## CGaNb2 MAX phase, point defect Al_{Ga}, 25% Al doping
DFT-PBEsol results
N(E) within ~0.4 eV of E_F: 0.404 states/eV per atom

## ordered HfVGe0.5Si0.5 (P4mm, #99)
optB86b-vdW results
N(E) within ~0.4 eV of E_F: 0.464 states/eV per atom

## S2Se2TaW (P3m1, #156), point defect As_{Se} (next to 3 Ta), 12.5% As doping
PBE+D3(BJ) results
N(E) within ~0.4 eV of E_F: 0.385 states/eV per atom

## Co3NiSi8 (P-1, #2), point defect Ga_{Si} (next to 2 Co and 2 Ni), 1 in every 24 substituted
DFT-PBEsol results
N(E) within ~0.4 eV of E_F: 0.293 states/eV per atom

## tetragonal IrV, point defect B_{i}^0, +0.75% biaxial strain in the (001) plane, 32-atom supercell
optB88-vdW results
N(E) within ~0.4 eV of E_F: 0.933 states/eV per atom

## Hf4CN3 (Cmmm)
DFT-PBEsol results
remark: doubtful
N(E) within ~0.4 eV of E_F: 0.245 states/eV per atom

## AgSnSe2 (R-3m), neutral Se vacancy, 28-atom cell
DFT-PBE results
N(E) within ~0.4 eV of E_F: 0.321 states/eV per atom

## ordered Hf0.75Zr0.25N (Pm-3m, #221), point defect O_{N} (next to 4 Hf and 2 Zr), 1 in every 16 substituted
AM05 results
N(E) within ~0.4 eV of E_F: 0.289 states/eV per atom

## MoReS2Te2 (Imm2), neutral S vacancy (next to 1 Mo and 2 Re), 24-atom cell
DFT-r2SCAN results
N(E) within ~0.4 eV of E_F: 0.423 states/eV per atom

## C3Ge2Si5 (Cm, #8), point defect P_{Si} (site 5 of 5), 1 in every 15 substituted
rev-vdW-DF2 results
N(E) within ~0.4 eV of E_F: 0.141 states/eV per atom

## θ-NTa, point defect Hf_{Ta}, 1 in every 18 substituted
DFT-r2SCAN results
remark: doubtful
N(E) within ~0.4 eV of E_F: 0.124 states/eV per atom

## WMoN2 (P63/mmc), under +0.75% of biaxial strain in the (0001) plane (on the ordered crystal's own axes)
DFT-PBE results
N(E) within ~0.4 eV of E_F: 0.426 states/eV per atom

## B6Y (Pm-3m, #221)
optB88-vdW results
N(E) within ~0.4 eV of E_F: 0.122 states/eV per atom

## Be3Mg (P-6m2, #187)
DFT (LDA) results
N(E) within ~0.4 eV of E_F: 0.120 states/eV per atom

## B4C4ScSr (P4/m, #83), point defect Nb_{Sc}, 1 in every 4 substituted
DFT-PBEsol results
N(E) within ~0.4 eV of E_F: 0.107 states/eV per atom

## FeI2 (P-3m1, #164), point defect Fe_{i}^0, 24-atom supercell
r2SCAN+rVV10 results
remark: doubtful: the cells may be in different spin or electronic states, so their differences needn't come from the stated change
N(E) within ~0.4 eV of E_F: 0.355 states/eV per atom
near-E_F spin polarization: -19.80 %
net spin magnetic moment per cell: 5.849 μ_B